At the GGA-PBEsol level, the band of the O-H stretch of weakly hydrogen-bonded OH bonded to Si (the higher in wavenumber of 2 such; 3 modes per cell) at the reacting site before the step O-H* + HfCl4 → O-HfCl3* + HCl on α-cristobalite SiO2(101) with 4.9 single silanols per nm² (1.6 nm² cell) (remark: such values missed their lab check in r2SCAN+rVV10) shows an intensity-weighted band center in the harmonic approximation of 3588 cm⁻¹.